Simulation summary

| Formula | Space group | Case | Functional | Remark | Result | experiment |
|---|---|---|---|---|---|---|
| Cr₂SiTe₆ | P-3m1 | - | rev-vdW-DF2 | - | cell length a 3.814 Å; cell parameter along the c axis 18.52 Å | - |
| CaAg | - | thin film exposing the (001) face, thickness: approx. 14 Å | DFT-r2SCAN | - | E_vac − EF 3.06 eV | - |
| YScPb | I4/mmm | (100)-oriented surface, 4.5 Å thick layer | rev-vdW-DF2 | - | electronic density of states near the Fermi level (within about 0.2 eV) 1.702 states/eV per atom | - |
| 3R-NbS₂ | R3m | ultrathin sheet, 2L | rev-vdW-DF2 | - | energy of cleavage 0.41 J/m² | - |
| Rh2Al5 | P63/mmc | Ir substituting for Rh (9-fold site), 1 in 8 | DFT-r2SCAN | - | electronic density of states near the Fermi level (within about 0.4 eV) 0.156 states/eV per atom | - |
| Mg₃Zn₂CdS₃Se₃ | P31m | - | PBE+D3(BJ) | - | cell volume per atom 23.4 Å^3/atom | - |
| In₂Al₃P₃As₂ | R3m | (11-20)-oriented surface, 6.1 Å thick layer | DFT-PBEsol | - | surface energy per unit area 0.81 J/m² | - |
| Al | - | thin film exposing the (110) face, thickness: approx. 7 Å | DFT-r2SCAN | - | E_vac − EF 4.01 eV | - |
| ZrCuSiP | P4/nmm | - | PET-OMat-S (machine-learned potential) | - | E_f -0.73 eV/atom | - |
| Li4H4SeSO10 | P1 | - | DFT-PBEsol | - | mass density 2.349 g/cc; mean NN distance 1.470 Å; cell length a 4.854 Å; lattice parameter b 5.543 Å; cell parameter along the c axis 8.313 Å; mean nearest-neighbour (NN) distance of selenium for a coordination number of 4 1.662 Å | - |
| Cs₂Pb₂Br₃Cl₃ | Fmmm | - | MACE-MPA-0+D3(BJ) (machine-learned potential) | - | Voigt–Reuss–Hill shear modulus 9.59 GPa; aggregate Young's modulus Y (VRH) 25.17 GPa; highest Γ-point phonon frequency of the simulation cell 242.1 1/cm; ν_VRH 0.312; longitudinal wave speed cL in a polycrystal 2.847 km s⁻¹; shear sound speed (polycrystalline) 1.486 km s⁻¹ | - |
| Mg₂CdO₃ | P-3m1 | (10-10)-oriented surface, 10.6 Å thick layer | revPBE | doubtful: it includes the strain energy of another functional's geometry | surface energy per unit area 2.19 J/m² | - |
| Pb₂SbAs₃O₁₂ | P312 | - | SevenNet-l3i5 (machine-learned potential) | - | cell volume per atom 13.8 Å^3/atom | - |
| Pt2Si | I4/mmm | - | DFT-PBEsol | - | cell length a 3.927 Å; cell parameter along the c axis 5.933 Å | a = 3.93, c = 5.91 Å (tetragonal) |
| LiBiCl₄ | C2/m | - | PBE+D3(BJ) | without LO-TO splitting | top zone-centre optical mode 271 1/cm | - |
| ordered In₀.₅Ga₀.₅Te | R-3m | neutral missing Ga atom, 28-atom supercell, elemental reference states | MACE-MPA-0 (machine-learned potential) | - | E_form 0.35 eV | - |
| ScHfZr3AlN2 | P3m1 | - | SevenNet-l3i5 (machine-learned potential) | - | Voigt–Reuss–Hill shear modulus 49.59 GPa; aggregate Young's modulus Y (VRH) 132.3 GPa; highest Γ-point phonon frequency of the simulation cell 445.3 1/cm; formation energy referenced to the P-6m2 phases of ScHf₄AlN₂ and ScZr₄AlN₂ -8.553 meV atom⁻¹ | - |
| wurtzite InN | - | (10-10)-oriented surface, 9.3 Å thick layer | DFT-PBE | - | CBM depth below vacuum 4.77 eV | InN (P63mc): electron affinity 5.8 eV (approximate) |
| MnSnSbAsO₈ | Cm | - | DFT-PBE | - | E_f -1.30 eV/atom | - |
| NbSiC₂ | P6₃mc | neutral missing C atom (4-fold site), 32-atom simulation cell | optB88-vdW | - | electronic density of states near the Fermi level (within about 0.4 eV) 0.344 states/eV per atom | - |
| V₂NbWO₈ | Imm2 | - | DFT-PBEsol | - | electronic density of states near the Fermi level (within about 0.4 eV) 0.499 states/eV per atom; spin polarisation near the Fermi level 23.59 % | - |
| Mg4Ni3 | C2/m | - | AM05 | doubtful: it includes the strain energy of another functional's geometry | E_f 0.04 eV/atom | - |
| Ti₃O₅ | Cmcm | (001)-oriented surface, 4.9 Å thick layer | DFT (LDA) | - | CBM depth below vacuum 4.28 eV | - |
| ordered KCl₀.₅Br₀.₅ | R-3m | (11-20)-oriented surface, 6.9 Å thick layer | DFT-PBE | - | surface energy per unit area 0.24 J/m² | - |